Calculated properties

| Formula | Space group | Method | Calculated energy band gap [eV] | measured |
|---|---|---|---|---|
| Mg2Pd3Au | #123 | r²SCAN | 0.00 | - |
| AgGaTeSe | #24 | DD-RSH-CAM with spin-orbit coupling | 1.48 | - |
| TaMnCo4 | #216 | OFR2 | 0.00 | - |
| CdAlSbSe | #160 | HSE06 | 1.23 | - |
| pyrite-type zinc diselenide | #205 | HSEsol | 1.61 | - |
| cadmium orthosilicate (Cd2SiO4) | #148 | HSE06 | 3.45 | - |
| InS | P63/mmc | HSE06 | 1.63 | InS (orthorhombic, Pnnm): band gap 1.9 eV |
| La3SbN2 | #11 | HSE06 | 1.39 | - |
| VZn2 | Cmmm | r2SCAN+rVV10 | 0.00 | - |
| LiGaTeS | #33 | HSE06 | 3.10 | - |
| Li2BaGeSe4 | #121 | HSE06 | 2.30 | band gap 2.4 eV (tetragonal) |
| Na2W2O7 | P-1 | HSE06 | 4.90 | - |